Simulation summary

[DFT (r2SCAN)] cubic BAs (#216), interstitial Al atom (Al_i), defect charge of +1 (remark: rough, as its electronic state depends on the k-points): distance from Al to B (the nearest B) = 2.10 Å, stretching force constant between Al and B (the nearest B) = 7.2 eV/Å², distance from Al to B (the 2nd to 4th nearest B) = 2.12 Å, stretching force constant between Al and B (the 2nd to 4th nearest B) = 6.8 eV/Å², distance from Al to As (the 6 nearest As) = 2.54 Å, stretching force constant between Al and As (the 6 nearest As) = 5.5 eV/Å²
[DFT (PBEsol)] zinc-blende BP (#216), interstitial Al atom (Al_i), defect charge of +3 (remark: from a small supercell, whose images affect the defect strongly): distance from Al to B (the 4 nearest B) = 2.05 Å, stretching force constant between Al and B (the 4 nearest B) = 8.7 eV/Å², distance from Al to P (the 6 nearest P) = 2.38 Å, stretching force constant between Al and P (the 6 nearest P) = 6.6 eV/Å²